Simulation summary

1. RbNaGe2O5 (#33): HSE06 theoretical minimum direct band gap 4.83 eV, volumetric mass density 3.78 g/cm³, energy relative to the most stable decomposition products 3 meV per atom
2. K3TaTe4 (Cmc21): r2SCAN+rVV10 shear modulus μ 4 GPa, Young's modulus of elasticity 12 GPa
3. Pt2AgAu3 (Cmcm), (010) surface: r2SCAN+rVV10 surface energy σ 1.49 J m⁻²
4. Li6Ba8Ca2NF23 (#139): r²SCAN magnetic moment per atom 0.00 μ_B/atom